Within HSE (25% exact exchange in Si, 33% in Ge) defect energies with mass action, Ga-doped Si (10^16.2 cm⁻³) grown at 450 °C is found to have a log10 of the holes per cm³ of 16.19.
Within VASP (PBEsol with hybrid band edges), a crystal of GaSe with zinc doping of 10^19 per cm³, thermally annealed at 600 °C following 900 °C growth at anion share 1 under hydrogen at 10^0 bar is found to have a log10 of the holes per cm³ of 16.40, a log10 of the compensating charge per cm³ of 18.24 and a supersaturation of 0.346 eV.
Within VASP (PBEsol), In-doped Si (10^17.3 cm⁻³) grown at 800 °C is found to have a log10 of the holes per cm³ of 17.19 and a supersaturation of 0.281 eV.
Within VASP (PBEsol), aluminum-doped 4H-SiC with a doping concentration of 10^19.3 cm⁻³, grown at 1350 °C, an anion share of 0.6 and a hydrogen pressure of 10^−1 bar (remark: hydrogen from H2 or its compound with the anion, whichever gives it the lower chemical potential) is found to have a log10 of the holes per cm³ of 18.54, an acceptor level of 0.160 eV, a log10 of the compensating charge per cm³ of 14.04 and a supersaturation of -0.226 eV.